- Na2InTiS4 (P2/m): r2SCAN conduction-band effective mass 1.10 m0
- CsCaAlF6 (Imma): r2SCAN computed band gap E_g 7.83 eV
- lead titanium oxide (P2_1/m): r2SCAN+rVV10 computed smallest direct gap including spin–orbit coupling (SOC) 3.04 eV
- Ni4Pt3 (R3): r2SCAN net magnetic moment μ 0.64 μ_B/atom
- Cu3AsTe4 (Pmn2_1): r2SCAN+rVV10 ρ × λ (worst axis) 70.8 ×10⁻¹⁶ Ω m²
- β-potassium ditelluride: HSE06 computed E_g^dir 1.45 eV, computed band gap in the presence of spin-orbit coupling 1.18 eV, computed smallest direct gap including spin–orbit coupling (SOC) 1.18 eV
- AgTeF6 (P-31c): HSE06 computed band gap E_g 0.00 eV
- V5Ga (Cmmm): r2SCAN vanadium 3d density of states at the Fermi energy per eV per vanadium atom 0.87, gallium 4s density of states at the Fermi energy per eV per gallium atom 0.013, gallium 4p density of states at the Fermi energy per eV per gallium atom 0.11